First-principles data

[r2SCAN meta-GGA] Al3RuHf3Si2 (space group P-62m): magnetic moment per atom = 0.03 μB per atom